GaN (gallium(III) nitride), cobalt substituting for gallium (CoGa), charge -1, spin 3/2, about C3v symmetry, nucleus: Ga with 4 N at 1.91 to 1.96 Å, 3.18 Å from the atom with the most spin, mean of 6 alike
functional: HSE06
remark: the isotropic part lacks core polarization
gallium-69 contact hyperfine constant: 2.69 MHz
b(⁶⁹Ga) (axial hf term, A∥ = a + 2b): -0.47 MHz